DFT results

Formula & Symmetry & System & Theory & Remark & Result & experiment \\
\hline
trigonal TiSi$_2$C$_3$ & P3m1, trigonal & at p = 10 GPa & PBEsol on HSE06 bands + SOC & - & μ$_p$ at room temperature (isotropic average) 133.8 cm2/V·s; μ$_h$ along c at room temperature 114.2 cm2/V·s & - \\
cubic HfAuAl & F-43m, cubic & +1% (001) biaxial strain & PBEsol on HSE06 bands + SOC & doubtful & μ$_p$ at room temperature (isotropic average) 42.91 cm2/V·s; average hole mobility in the strained plane at room temperature 40.15 cm2/V·s; hole mobility μ$_h$ normal to the plane of strain at room temperature 48.42 cm2/V·s & - \\
NbN & I41md & +2.4% biaxial strain in the (001) plane & PBEsol on HSE06 bands + SOC & - & μ$_p$ at room temperature (isotropic average) 2748 cm2/V·s; average hole mobility in the strained plane at room temperature 3318 cm2/V·s; hole mobility μ$_h$ normal to the plane of strain at room temperature 1609 cm2/V·s & - \\
rhombohedral AlBNAs & R3m, rhombohedral & - & PBEsol on HSE06 bands + SOC & doubtful & μ$_p$ at room temperature (isotropic average) 303.1 cm2/V·s; hole mobility in the ab plane at room temperature 437.8 cm2/V·s; μ$_h$ along c at room temperature 33.64 cm2/V·s; average hole mobility in the strained plane at room temperature 235.7 cm2/V·s; hole mobility μ$_h$ normal to the plane of strain at room temperature 437.8 cm2/V·s & - \\
GaAlN2 & I-42d & +1.6% biaxial strain in the (100) plane & PBEsol on HSE06 bands + SOC & doubtful & μ$_p$ at room temperature (isotropic average) 63.32 cm2/V·s; average hole mobility in the strained plane at room temperature 55.76 cm2/V·s; hole mobility μ$_h$ normal to the plane of strain at room temperature 78.45 cm2/V·s & Al0.5Ga0.5N (alloy, wurtzite, P63mc): hole mobility 2.7 cm²/(V s) (film, 2.2e+17 carriers per cm³, p-type, Mg-doped, on AlN/sapphire template) \\
wurtzite gallium phosphide & P6$_3$mc, hexagonal & uniaxial strain ε = -0.8% along [11-20] & PBEsol on HSE06 bands + SOC & - & μ$_p$ at room temperature (isotropic average) 339.9 cm2/V·s; 300 K mobility of holes in the loading direction 636.0 cm2/V·s; mean transverse hole mobility μ$_h$ (⊥ loading axis, T = 300 K) 191.8 cm2/V·s & unstrained GaP (F-43m): hole mobility 150 cm²/(V s) (298 K) \\
half-Heusler TiIrAs & - & - & PBEsol on HSE06 bands + SOC & - & μ$_p$ at room temperature (isotropic average) 160.3 cm2/V·s & - \\
cubic ordered Ga$_{0.25}$Al$_{0.75}$N & P-43m, cubic & -0.75% (111) biaxial strain & PBEsol on HSE06 bands + SOC & doubtful & μ$_p$ at room temperature (isotropic average) 35.81 cm2/V·s; hole mobility μ$_h$ normal to the plane of strain at room temperature 13.97 cm2/V·s & - \\
CsPd2H & Fd-3m & - & PBEsol on HSE06 bands + SOC & - & μ$_p$ at room temperature (isotropic average) 22.88 cm2/V·s & - \\
cubic Li$_3$TeH & Pm-3m, cubic & - & PBEsol on HSE06 bands + SOC & - & μ$_p$ at room temperature (isotropic average) 77.77 cm2/V·s & - \\
trigonal ordered Ge$_{0.125}$Si$_{0.875}$ & P3m1, trigonal & -0.5% (10-10) biaxial strain & PBEsol on HSE06 bands + SOC & doubtful & μ$_p$ at room temperature (isotropic average) 2660 cm2/V·s; average hole mobility in the strained plane at room temperature 3144 cm2/V·s; hole mobility μ$_h$ normal to the plane of strain at room temperature 1691 cm2/V·s & - \\
half-Heusler TiPtGe & - & - & PBEsol on HSE06 bands + SOC & doubtful: the result may have an error that comes from the set-up or the analysis & μ$_p$ at room temperature (isotropic average) 85.83 cm2/V·s; average hole mobility in the strained plane at room temperature 85.83 cm2/V·s; hole mobility μ$_h$ normal to the plane of strain at room temperature 85.83 cm2/V·s & - \\